Simulation summary

AM05 gives Ru substituting for Rh in Rh2Cu2Zn3 (space group R-3m, #166) (x_Ru = 12.5%) an electronic DOS in a window of about ±0.4 eV centered on the Fermi energy of 0.558 states/eV per atom.
PBEsol+SOC predicts that the (100) surface of Pt8Ni (space group I4/mmm, #139) (4.1 Å thick film) (remark: doubtful) has a surface formation energy of 2.4 J/m^2.